First-principles data

We ran r²SCAN+rVV10 on tellurium-doped Hf$_{0.5}$Zr$_{0.5}$O$_2$, antipolar orthorhombic phase (Pbca), dopant concentration 12.5% of cation sites (relaxed lattice parameters and positions (zero stress), one Hf$_{14}$Zr$_{14}$Te$_4$O$_{64}$ SQS, no configurational averaging) and found that its effective coordination number of O is 3.3 and its mean bond length of oxygen atoms is 2.140 Å. We ran r²SCAN+rVV10 on Ca-doped polar orthorhombic ZrO$_2$ (Pca2₁) with Ca on 3.12% of cation sites and charge-compensating vacancies on 1.56% of O sites (on a (001) polar-phase template at -3% epitaxial strain, in its own energetically favored orientation, one Zr$_{31}$CaO$_{63}$ quasirandom configuration) and found that its effective coordination number of Ca is 5.9, its mean bond length of calcium atoms is 2.291 Å, its effective coordination number of Zr is 6.6, its mean bond length of zirconium atoms is 2.134 Å, its effective coordination number of O is 3.4 and its mean bond length of oxygen atoms is 2.135 Å. When the reaction BCl3 → BCl2* + Cl* on a-SiO$_2$ in the dried state (surface concentration of free OH: 1.4/nm²) with Si sites that are strained and exposed (in-plane cell area 1.45 nm², pressure of the gas 10 Pa) is calculated with transition-state theory on HSE06-D3(BJ)//r²SCAN+rVV10 (remark: r2SCAN+rVV10 missed its lab check on sticking probabilities; one patch of a glass that a learned potential made; the slab has a lower form), the Arrhenius parameter E$_a$ for the rate constant from the adsorbed state at 250 °C is 0.36 eV, the log10 of the rate constant from the adsorbed state in s⁻¹ at 250 °C is 9.6, the log10 of the backward rate constant (s⁻¹) at 250 °C is -3.8 and the log10 of the forward turnover frequency in s⁻¹ at 250 °C, neglecting the reverse reaction is 2.4. We ran r2SCAN on SnO2 (P42/mnm) with Br on 3.12% of the O sites (1.7×10²¹ cm⁻³) (periodic array of neutral dopants, at the undoped r2SCAN lattice, site symmetry m, no spin-orbit coupling) (remark: not checked against measurements) and found that its calculated E$_C$ − E$_V$ of the undoped host is 1.787 eV. We ran r2SCAN on an O atom (bonded to 2 In and 2 Ga at 1.88 to 2.58 Å) in non-crystalline In–Ga–Zn oxide with [In]:[Ga]:[Zn] = 3:1:2 (quenched structure 7, no defects) (remark: such values missed their lab check; a learned potential made the glass) and found that its ¹⁷O C_Q is 3.67 MHz and its asymmetry parameter η of the electric field gradient tensor is 0.38. When the reaction Si2H6(g) → SiH3* + SiH3* (dissociative adsorption; the two halves go to facing atoms of two dimer rows) at whichever two nearby dimer atoms give the lowest path (bare Si and bare Si) on clean Si(001)-(2×1) under −3.0% biaxial strain (in-plane supercell area 2.22 nm²) is calculated with r²SCAN+rVV10 (remark: this method missed its lab check on barriers; a state with two lone dangling bonds may have a lower, spin-polarized form), the ΔE‡ (from the adsorbed state) is 0.54 eV, the energy of the transition state above the separated reactants is -0.08 eV, the reverse barrier is 1.99 eV and the energetic span of the reaction path (largest rise from any state to a later one) is 0.54 eV. We ran ωB97M-V//ωB97X-D3(BJ) on gaseous Mn(CO)4 (name: tetracarbonylmanganese) (remark: not checked against measurements; the double hybrid and the other functionals disagree; a ground state's spin is unsure) and found that its electron affinity E(optimized neutral) − E(optimized anion) is 1.96 eV. We ran r2SCAN on a F substitutional on O complexed with H in an interstitial position in HfZrO$_4$ [Pc, #7] (polar orthorhombic phase, Hf and Zr in alternate (001) planes, charge 0, at a 3-fold site of O, C1 symmetry, local vibrational mode: the 2nd highest of 3) and found that its fractional contribution of the defect's hydrogen atom to the kinetic energy of the mode is 0.95. When electron-impact ion-pair formation from gas-phase CH$_2$FCHF$_2$ producing CHF$_2$⁻ and CH$_2$F⁺ (parent molecule: 1,1,2-trifluoroethane) is calculated with r²SCAN-D4//ωB97X-D3(BJ) (remark: not checked against measurements), the thermochemical threshold at 0 K is 12.41 eV. We ran PBEsol on a single Ir adatom on Ru(10-10) and found that its distance to the closest Ru atom at the transition state for the easiest surface hop is 2.33 Å, its adatom height at the transition state of the easiest hop, relative to the clean surface's outermost atom is 1.46 Å, its q$_{Bader}$ at the saddle point of the easiest hop is -0.34 e and its abs(m$_s$) of the adatom from Hirshfeld partitioning, saddle point of the lowest-barrier hop is 0.00 μ_B. When a trivalent silicon defect bonded to three oxygen atoms near the SiO$_2$/Si(001) interface in model 4 (3.3 Å into the amorphous SiO2 from interface 1, total charge 0, reaction: Si• + H2 → Si-H + H) is calculated with LC-ωPBE + transition-state theory with a kT/h prefactor (remark: one path at one site in one model; the same calculation in HSE06 missed its lab check), the log10 of the ZPE-corrected forward rate constant in s⁻¹ at 125 °C is 7.2 and the log10 of the ZPE-corrected forward rate constant in s⁻¹ at 400 °C is 9.7. When the reaction O-H* + MoO2Cl2 → O-MoO2Cl* + HCl at a full inhibitor layer of 3-hexyne (bound by hexyne + H* → C6H11*; 2.7 per nm²) on Mo native oxide, modeled as a-MoO$_3$ with 4.1 OH/nm² (in-plane cell area 1.46 nm²) is calculated with optB88-vdW//r²SCAN+rVV10 (remark: not checked against measurements; one patch of a glass that a learned potential made; the separated products may be too high), the ΔE, separated reactants → separated products is 0.45 eV. We ran ωB97M-V//ωB97X-D3(BJ) on the gas-phase reaction MoOF4 + Si(OH)(CH3)(OSiH3)2 → Mo(OSi(CH3)(OSiH3)2)(OH)F4 (second reactant: a molecular model of a silanol beside a methyl; surface modeled: a low-k organosilicate) (remark: not checked against measurements) and found that its activation enthalpy at 298 K relative to the separated reactants on the singlet surface is 82.5 kJ mol⁻¹. When the dissociation of adsorbed SiCl$_3$OH into adsorbed SiCl$_3$ and adsorbed OH on the Ru/Si-terminated (110) surface of CsCl-type RuSi is calculated with harmonic transition-state theory on optB88-vdW//rev-vdW-DF2 (remark: the same calculation in rev-vdW-DF2 missed its lab check on barriers; DFT didn't follow the whole path), the lg(k$_{fwd}$/s⁻¹) at 200 °C is 4.3, the lg(k$_{fwd}$/s⁻¹) at 300 °C is 5.8, the lg(k$_{fwd}$/s⁻¹) at 400 °C is 6.8, the log10 of the reverse rate constant in s⁻¹ at 300 °C, per site at unit coverages is 0.9 and the common logarithm of the reaction probability per molecule striking the surface from the gas at 300 °C is -6.5. When MoCl$_5$ adsorbed on the chlorine-terminated Si$_{0.5}$Ge$_{0.5}$(100) surface with a (2×1) dimer reconstruction and a single Cl on each dimer atom (molecular adsorption, coverage 0.82 nm⁻²) is calculated with r²SCAN+rVV10 (remark: one random arrangement of the alloy), the surface deformation energy is 0.03 eV, the energy cost of distorting the adsorbate from its free geometry to its adsorbed geometry is 0.07 eV, the E$_{int}$ between the deformed adsorbate and surface is -0.51 eV, the dispersion component of the adsorption energy from the nonlocal correlation functional is -0.34 eV, the adsorption-induced change in zero-point energy is 0.02 eV and the largest harmonic wavenumber of the adsorbed species is 463 cm-1. We ran r²SCAN+rVV10//rev-vdW-DF2 on SiIN(CH3)2 adsorbed on Si-terminated ZrSi2(021) (axes c < a < b) (remark: the same calculation in rev-vdW-DF2 missed its lab check) and found that its formation energy with gas-phase CH$_4$, NH$_3$, SiH$_4$, HI and H$_2$ molecules as reference is -0.43 eV. When the fragmentation of gaseous FeCl(CO)$_2$⁺ to Fe(CO)$_2$⁺ and a neutral Cl atom is calculated with ωB97M-V//ωB97X-D3(BJ) (remark: not checked against measurements), the fragmentation energy at 0 K is 2.86 eV. When the AlH + OH dissociation channel of the isolated AlH(OH) molecule is calculated with r²SCAN-D4//ωB97X-D3(BJ) (remark: not checked against measurements), the energy required to break the bond at T = 0 K is 4.25 eV. When a single Au adatom on the Ta(110) surface (non-reacted adsorption configuration) is calculated with RPBE (remark: the same calculation in r2SCAN+rVV10 missed its lab check), the energy required to remove the adatom from the surface to vacuum as a free atom is 3.68 eV. When the band of the Hf-Cl stretch of Cl bonded to Hf (one mode per cell) at the reacting site before the step (O)2HfCl2* + H2O → (O)2HfCl(OH)* + HCl (earlier: HfCl4 binds at O-H and loses Cl as HCl, then the grafted group loses Cl as HCl to another O-H) on hydroxylated m-HfO$_2$($\bar{1}$11) surface (OH coverage: 2.3 nm⁻² terminal, 2.3 nm⁻² bridging) (1.3 nm² per periodic cell) is calculated with PBEsol (remark: not checked against measurements), the IR intensity per cell with the field normal to the surface is 4.6 km/mol. We ran LDA on r²SCAN geometries on slip by 1/3[1-100] on (0001) in Hf [P63/mmc] (remark: not checked against measurements) and found that its unstable stacking-fault energy, relaxed only along the normal is 416 mJ/m² and its GSFE at full slip (normal relaxation only) is 336 mJ/m². When an In atom (bonded to 5 O at 2.06 to 2.22 Å) in InGaZnO$_4$ (amorphous, quench rate = 270 K/ps) (quenched structure 8, no defects) is calculated with HSE06 on r²SCAN geometries (remark: such values missed their lab check, which had only other elements; a learned potential made the glass), the C_Q (e²qQ/h) of ¹¹⁵In is -228 MHz. We ran binary-encounter-Bethe (BEB) theory on Hartree-Fock orbitals with an ωB97M-V threshold on gaseous SnMe3(iPr) (name: isopropyltrimethyltin) (remark: not checked against measurements) and found that its total electron impact ionisation cross-section at 10 eV is 0.240 Å², its total electron impact ionisation cross-section at 12 eV is 1.01 Å², its total electron impact ionisation cross-section at 15 eV is 2.73 Å², its total electron impact ionisation cross-section at 20 eV is 7.74 Å², its total electron impact ionisation cross-section at 30 eV is 14.7 Å² and its total electron impact ionisation cross-section at 50 eV is 20.2 Å². We ran optB88-vdW//rev-vdW-DF2 on CH$_2$NH$_2$* → CHNH$_2$* + H* on Al/Sc-terminated Al$_3$Sc(111) (remark: not checked against measurements) and found that its reaction energy at infinite separation of the adsorbed species is -0.22 eV. When the reaction AlH2(EtCp)* → AlH(EtCp)* + H* on Al-terminated RuAl(100) is calculated with optB88-vdW//rev-vdW-DF2 (remark: the same calculation in rev-vdW-DF2 missed its lab check), the activation energy from the adsorbed reactant is 0.92 eV and the transition-state energy referenced to the vapor-phase reactant is -1.74 eV. When a Li substitutional on Sn in cassiterite (SnO$_2$) (defects of charge -3 at 1×10²⁰ cm⁻³, no scattering by free electrons or holes, mean over crystal directions) is calculated with PBEsol (partly with r²SCAN force constants) + T-matrix and Boltzmann transport (remark: the same calculation in r2SCAN missed its lab check on dopants that give free carriers; the defect's scattering is probably a little low), the lattice thermal conductivity reduction at 300 K is 35 % and the increase in inverse thermal conductivity at 300 K is 14 m K/kW. When a Si dangling bond back-bonded to three N atoms near the interface of Si$_3$N$_4$ on the polar faces of GaN (5.1 Å into the amorphous Si3N4 from interface 2, the N face, (000-1), of GaN against Si3N4, total charge 0, reaction: among the atoms of Si-H + NH3, a step that breaks Si-H, Si-H and N-H and forms Si-H, Si-H and H-N) is calculated with r2SCAN (remark: one path at one site in one model; a more direct path may be much lower; not checked against measurements), the forward reaction barrier is 1.86 eV and the reverse barrier is 1.86 eV. When interstitial Si in zinc-blende CdS [F-43m] is calculated with r²SCAN with HSE06 band edges (remark: a lower state may be missing; the guest may have taken a host atom's site; a further charge may be stable), the q$_{max}$ (stable charge states) is 4 e. When the reaction C3H9OSi* + H2 → C3H10OSi + H* at a full inhibitor layer of (dimethylamino)trimethylsilane (bound by SiMe3(NMe2) + H* → SiC3H9* + C2H7N; 3.0 per nm²) on hydroxylated m-ZrO$_2$($\bar{1}$11), bridging OH coverage 4.5 nm⁻² (in-plane cell area 1.33 nm², pressure of the gas 10 Pa) is calculated with transition-state theory on HSE06-D3(BJ)//r²SCAN+rVV10 (remark: r2SCAN+rVV10 missed its lab check on layers' densities and losses), the −k$_B$ d ln k$_{des}$/d(1/T) of the gaseous product at 250 °C is 1.15 eV and the common logarithm of k$_{des}$ in s⁻¹ for the volatile product at 250 °C is 6.9. When zinc blende AlN with Mg on 16.7% of the cation sites and Si on 16.7% of the cation sites (stress-free, one quasi-random Al32Mg8Si8N48 cell) is calculated with HSE06 on r²SCAN+rVV10 geometries (remark: not checked against measurements), the relative energy with respect to the wurtzite phase is 28.5 meV per formula unit. We ran PBEsol on perovskite SrTiO3 with 4 Ba for Sr in 8 formula units (one quasi-random cell, (001) film clamped to the lattice of LaNiO3, space group P42mc, pseudocubic axes a ≤ b) (remark: the same calculation in PBEsol on the r2SCAN+rVV10 structure missed its lab check; functionals give different forms of the perovskite cell; for one orientation of the dopants) and found that its clamped-ion permittivity ε$_∞$,a is 5.87, its high-frequency dielectric constant along b is 5.87 and its optical-frequency dielectric constant for E ∥ c is 4.95. We ran RPBE on Au_6/O-TiN(111) (full O layer on the next N sites) (non-reacted adsorption configuration) (remark: the same calculation in r2SCAN+rVV10 missed its lab check; a larger cell may hold a lower, longer shape; an idealized termination) and found that its energy of the heaped or upright form less the flat-lying form is 0.02 eV.